Simulation summary

[DFT (PBEsol)] rock-salt CaO with 2 Zn for Ca in 16 formula units, one quasi-random cell, stress-free, space group Fmm2, pseudocubic axes a ≤ b ≤ c (remark: not checked against measurements; functionals disagree on whether it's polar; includes local shifts around the defects): mean Ca polar displacement along the a axis = 0.000 Å, mean Ca polar displacement ⟨u_b⟩ = 0.009 Å, c component of the average Ca polar displacement = 0.009 Å